DFT-r2SCAN run on substitutional P at the Ru site of the Σ5 (210)[001] symmetric tilt grain boundary in CsCl-type RuAl, 1 solute atom per 1.19 nm² (remark: not checked against measurements) finished: solute segregation energy to the energetically preferred site from a substitutional site in bulk RuAl (negative if bound) = -2.69 eV